- C4H7N3O4S (space group P2_1/c): r²SCAN+rVV10 me* along b 3.1 m_0, effective electron mass in the a direction 5.8 m_0
- Sn2CaRb2Se4 (space group C2/m): r²SCAN+rVV10 me* along b 0.16 m_0, effective electron mass at 8° to the ab-plane normal 0.55 m_0, effective electron mass at 8° to the a direction 1.8 m_0